the (100) Al3IrLa surface [I4mm, No. 107] (4.3 Å film) was studied in MGGAC, where its density of states N(E) averaged over approximately EF ± 0.2 eV equals 0.433 states/eV per atom. Within EV93, the neutral Al vacancy (VAl) (site 3 of 5) in Al12GaZn3 [P4/mmm, No. 123] (32-atom cell) is found to have a density of states N(E) averaged over approximately EF ± 0.4 eV of 0.384 states/eV per atom. the (10-10) Mo7Ta surface [R-3m, No. 166] (6.4 Å film) was studied in HSE06, where its computed bandgap energy equals 0.00 eV. O at the N position (ON) (3-fold site) in a sheet of W2N3 (1 in 21) was studied in r²SCAN, where its density of states N(E) averaged over approximately EF ± 0.4 eV equals 0.300 states/eV per atom. Within HSEsol, Ag at the Mg position (AgMg) (next to 2 Al, 2 In and 8 Mg) in AlInMg6 [P4/mmm, No. 123] (4.17% Ag) is found to have a density of states N(E) averaged over approximately EF ± 0.4 eV of 0.349 states/eV per atom. Within GGA-PBEsol, TiNb3Mo5 [Imm2] is found to have a cell volume per atom of 16.0 A^3/atom. A neutral Pd vacancy in PdNi3GeSi3 [Pm] (32-atom cell) was studied in r²SCAN, where its density of states N(E) averaged over approximately EF ± 0.4 eV equals 0.295 states/eV per atom. rhombohedral BiBaO3 [R-3, No. 148] was studied in rMS-RPBEl, where its ΔEf equals -1.67 eV atom⁻¹. GaZnHf4 [P4/mcc, No. 124] was studied in AM05, where its density of states N(E) averaged over approximately EF ± 0.4 eV equals 1.078 states/eV per atom. the (11-20) PbPdF6 surface [R-3m, No. 166] (3.7 Å film) was studied in HSE12s, where its CBM depth below vacuum equals 6.14 eV. Within HISS, the (100) HgSnS2 surface [P-1, No. 2] (3.7 Å film) is found to have a density of states N(E) averaged over approximately EF ± 0.2 eV of 0.151 states/eV per atom. Mo at the Sc position (MoSc) in NiAs-type ScTe [P63/mmc, No. 194] (1 in 24) was studied in HSE06, where its substitution energy equals 3.49 eV.